Calculated properties

DFT (r2SCAN) predicts that Ag$_{4}$CdFe$_{2}$O$_{8}$Sn (P1, triclinic) has a theoretical density of 6.90 g/cm3, an energy above the convex hull of competing phases of 14 meV per atom and a crystal binding energy relative to isolated atoms of 4.08 eV/atom.

DFT (r2SCAN) predicts that S$_{4}$Sc$_{2}$Sr (P2$_{1}$/m, monoclinic) has a theoretical density of 2.98 g/cm3 and a crystal binding energy relative to isolated atoms of 5.40 eV/atom.